| formula | space group | system | method | result |
|---|---|---|---|---|
| VSe2 | P-3m1 | neutral Cu interstitial, 24-atom cell | PBE+D3(BJ) | displacement d_max of the most displaced host atom 0.121 Å |
| cubic Al₄FeHgS₈ | F-43m, #216 | neutral point defect V_S (next to 3 Al and 1 Fe), 28-atom simulation cell | GGA-PBEsol | average outward relaxation of the first-neighbor shell around the defect 0.340 Å; displacement d_max of the most displaced host atom 0.554 Å |
| monoclinic SnHfO₄ | P2/c, #13 | - | GGA-PBE | E_form -2.5 eV/atom |
| GaAl | Aem2 | (100) surface, 4.6 Å film | GGA-PBEsol | average DOS within approximately ±0.2 eV of the Fermi level 0.493 states/eV per atom |